BaLaZn<sub>2</sub>In<sub>2</sub> in P-3m1, no. 164 was studied in HSE06 hybrid DFT (remark: doubtful: the cell and its end members may not have kept one structure), where its energy of mixing ΔE<sub>mix</sub> (reference states: BaLaZn<sub>4</sub> and BaLaIn<sub>4</sub>, both in space group P6/mmm) equals -81.34 meV/atom.